crystal & case & functional & remark & result \\
\hline
the gas-phase reaction HfCpCl3 + B(OH)(OSiH3)2 → Hf(OB(OSiH3)2)CpCl2 + HCl & second reactant: a molecular model of boron's hydroxyl; surface modeled: silica & PBE0-D3(BJ)//ωB97X-D3(BJ) & not checked against measurements & enthalpy of reaction at 298 K 15.3 kJ/mol \\
gas-phase reaction InCl3 + H2O → InCl2(OH) + HCl & - & ωB97M-V//PBE0-D3(BJ) & not checked against measurements & reaction enthalpy at 298 K 78.8 kJ/mol; G(products) − G(reactants) at 298 K and 1 bar 76 kJ/mol; G(products) − G(reactants) at 500 K and 1 bar 73 kJ/mol; G(products) − G(reactants) at 700 K and 1 bar 70 kJ/mol \\
the gas-phase reaction WCl5 + Si(OH)(OSiH3)3 → W(OH)Cl4 + SiCl(OSiH3)3 & second reactant: a molecular model of a lone silanol; surface modeled: silica & PBE0-D3(BJ)//ωB97X-D3(BJ) & not checked against measurements; strong spin-orbit coupling is left out & enthalpy of reaction at 298 K -0.3 kJ/mol \\
gas-phase reaction Si(NEtMe)(OMe)3 → SiH(OMe)3 + MeN=CHMe & - & ωB97M(2)//PBE0-D3(BJ) & not checked against measurements & reaction enthalpy at 298 K 147.7 kJ/mol \\
the gas-phase reaction MoH2Cp2 + SiCl(OSiH3)3 → MoH2CpCl + Si(OSiH3)3(cyclo[CHCHCHCHCH]) & second reactant: a molecular model of a chloride; surface modeled: silica & PW6B95-D3(BJ)//ωB97X-D3(BJ) & not checked against measurements & enthalpy of reaction at 298 K 197.2 kJ/mol \\
gas-phase reaction Rh(acac)3 → Rh(acac)2 + acac & acac: acetylacetonate & r2SCAN+rVV10//PBE0-D3(BJ) & not checked against measurements & reaction enthalpy at 298 K 311.7 kJ/mol \\
the gas-phase reaction Al(MeCp) → Al + MeCp & - & RPBE//PBE0-D3(BJ) & not checked against measurements & reaction enthalpy at 298 K 339.7 kJ/mol \\
gas-phase reaction AlMe2(OiPr) + NH3 → AlMe2(NH2) + iPrOH & - & ωB97M-V//PBE0-D3(BJ) & not checked against measurements & reaction enthalpy at 298 K 43.4 kJ/mol; G(products) − G(reactants) at 298 K and 1 bar 39 kJ/mol; G(products) − G(reactants) at 500 K and 1 bar 33 kJ/mol; G(products) − G(reactants) at 700 K and 1 bar 26 kJ/mol \\
gas-phase reaction Al(CH3)3 + cyclo[NHSiH2NHSiH2] → Al(NHSiH2NHSiH2CH3)(CH3)2 & second reactant: a molecular model of a silazane ring of two Si; surface modeled: silicon nitride & PBE0-D3(BJ)//ωB97X-D3(BJ) & not checked against measurements; the new group bends back onto the metal, which a surface may not allow; a structure keeps a stray imaginary mode & enthalpy of reaction at 298 K -168.5 kJ/mol \\
the gas-phase reaction TeCl2 + H2O → TeCl(OH) + HCl & - & ωB97M(2)//PBE0-D3(BJ) & not checked against measurements & reaction enthalpy at 298 K 40.6 kJ/mol \\
gas-phase reaction RhCp(CO)2 → RhCp(CO) + CO & - & optB88-vdW//PBE0-D3(BJ) & not checked against measurements; a ground state's spin is unsure & reaction enthalpy at 298 K 239.2 kJ/mol \\
gas-phase reaction SiCl(CH3)3 + Si(OH)2(OSiH3)2 → Si(CH3)3(OSi(OH)(OSiH3)2) + HCl & second reactant: a molecular model of a geminal silanol; surface modeled: silica & PW6B95-D3(BJ)//ωB97X-D3(BJ) & not checked against measurements & enthalpy of reaction at 298 K -19.2 kJ/mol \\
the gas-phase reaction Sc(Me-amd)3 → Sc(CH3NC(CH3)NCH2)(Me-amd)2 + H & Me-amd: N,N'-dimethylacetamidinate & r2SCAN-D4//PBE0-D3(BJ) & not checked against measurements & reaction enthalpy at 298 K 334.4 kJ/mol \\
the gas-phase reaction IrH(CO)4 → Ir(CO)4 + H & - & optB88-vdW//PBE0-D3(BJ) & not checked against measurements & reaction enthalpy at 298 K 291.0 kJ/mol \\
insertion channel of the gas-phase SiF2 + Al(CH3)2Cl reaction leading to Al(SiClF2)(CH3)2 & - & PBE0-D3(BJ)//ωB97X-D3(BJ) & - & enthalpy of reaction at 298 K -82.3 kJ/mol \\
gas-phase ligand-exchange reaction IrCl3 + Zn(C2H5)2 → Ir(C2H5)Cl2 + Zn(C2H5)Cl & - & PBE0-D3(BJ)//ωB97X-D3(BJ) & not checked against measurements; a species has a lower, rearranged form; strong spin-orbit coupling is left out & enthalpy of reaction at 298 K -175.3 kJ/mol \\
gas-phase ligand-exchange reaction Hf(CH3O)4 + AlH3 → HfH(CH3O)3 + AlH2(CH3O) & - & CCSD(T)//ωB97X-D3(BJ) & not checked against measurements & enthalpy of reaction at 298 K 24.9 kJ/mol \\
gas-phase reaction SnH3(OMe) → SnH4 + HCHO & - & r2SCAN-D4//PBE0-D3(BJ) & not checked against measurements & reaction enthalpy at 298 K 104.8 kJ/mol \\
vapor-phase conversion of AlH(CH3)2 and NH2 into AlH(CH2)(CH3) and NH3 by an abstraction mechanism & - & ωB97M-V//ωB97X-D3(BJ) & - & enthalpy of reaction at 298 K -36.6 kJ/mol; ΔG_rxn (100 °C, 1 bar) -35.0 kJ/mol; ΔG_rxn (200 °C, 1 bar) -35.0 kJ/mol; ΔG_rxn (300 °C, 1 bar) -35.0 kJ/mol; ΔG_rxn (400 °C, 1 bar) -35.2 kJ/mol \\
reaction of NbF5 with HCl to form NbClF4 and HF in the gas phase & - & CCSD(T)//ωB97X-D3(BJ) & the same calculation in ωB97M-V missed its lab check on transition metals' reaction enthalpies & enthalpy of reaction at 298 K 26.8 kJ/mol \\
gas-phase reaction ScH3 + H2O → ScH2(OH) + H2 & - & ωB97M(2)//PBE0-D3(BJ) & not checked against measurements & reaction enthalpy at 298 K -197.9 kJ/mol \\
gas-phase reaction TiMe4 + NH3 → TiMe3(NH2) + CH4 & - & ωB97M-V//PBE0-D3(BJ) & not checked against measurements & reaction enthalpy at 298 K -109.9 kJ/mol; G(products) − G(reactants) at 298 K and 1 bar -116 kJ/mol; G(products) − G(reactants) at 500 K and 1 bar -121 kJ/mol; G(products) − G(reactants) at 700 K and 1 bar -124 kJ/mol \\
gas-phase reaction CH3NHCN → CH2NCN + H2 & - & PBE0-D3(BJ) & not checked against measurements & reaction enthalpy at 298 K 139.9 kJ/mol; reaction entropy ΔS at T = 298 K and p = 1 bar 107 J/(mol K) \\
gas-phase reaction GeH3(OSiMe3) → GeH2 + SiMe3(OH) & - & ωB97M-V//PBE0-D3(BJ) & not checked against measurements & reaction enthalpy at 298 K 174.3 kJ/mol; G(products) − G(reactants) at 298 K and 1 bar 130 kJ/mol; G(products) − G(reactants) at 500 K and 1 bar 97 kJ/mol; G(products) − G(reactants) at 700 K and 1 bar 65 kJ/mol \\
the gas-phase reaction MoCp(allyl)(CO)2 + NH3 → Mo(allyl)(NH2)(CO)2 + CpH & - & ωB97M(2)//PBE0-D3(BJ) & not checked against measurements & reaction enthalpy at 298 K 228.9 kJ/mol \\
gas-phase reaction MoOCl2 → MoCl2 + O & - & CCSD(T)//PBE0-D3(BJ) & not checked against measurements & reaction enthalpy at 298 K 651.7 kJ/mol \\
gas-phase reaction TiCp2Cl2 + H2 → TiCpHCl2 + CpH & - & ωB97M-V//PBE0-D3(BJ) & not checked against measurements & reaction enthalpy at 298 K 104.1 kJ/mol; G(products) − G(reactants) at 298 K and 1 bar 81 kJ/mol; G(products) − G(reactants) at 500 K and 1 bar 66 kJ/mol; G(products) − G(reactants) at 700 K and 1 bar 53 kJ/mol \\
the gas-phase reaction SiMe(OMe)3 + HF → SiMeF(OMe)2 + MeOH & - & ωB97M(2)//PBE0-D3(BJ) & not checked against measurements & reaction enthalpy at 298 K -41.9 kJ/mol \\
gas-phase reaction Al(N(CH3)2)2Cp → AlCp + CH3N(CH3)N(CH3)CH3 & - & CCSD(T)//PBE0-D3(BJ) & not checked against measurements & reaction enthalpy at 298 K 262.7 kJ/mol \\
gas-phase reaction Al(C2H5)2(dmap) → AlH(C2H5)(dmap) + C2H4 & dmap: 1-dimethylamino-2-propoxide & PBE0-D3(BJ) & the same calculation in ωB97M-V missed its lab check & reaction enthalpy at 298 K 131.9 kJ/mol; reaction entropy ΔS at T = 298 K and p = 1 bar 156 J/(mol K) \\
gas-phase reaction MoCl4 + H2 → MoHCl3 + HCl & - & ωB97M(2)//PBE0-D3(BJ) & not checked against measurements & reaction enthalpy at 298 K 97.4 kJ/mol \\
gas-phase reaction AlMe2(NiPr2) → AlMe2(NHiPr) + propene & - & PBE0-D3(BJ) & not checked against measurements & reaction enthalpy at 298 K 66.4 kJ/mol; reaction entropy ΔSr (298 K, 1 bar) 196 J/(mol K) \\